DFT results

tetragonal Fe3Co (P4/mmm), Cu as a dilute alloying solute / DFT-r2SCAN / ΔH_sol(Cu) 0.65 eV / ΔH_sol(Cu) at saturation 0.65 eV / volume change per Cu solute atom 1.3 Å^3 / heat of solution at saturation minus that from the element 0.00 eV
monoclinic AgBiO2 (P2_1/m) / r2SCAN+D4 / compression modulus 51 GPa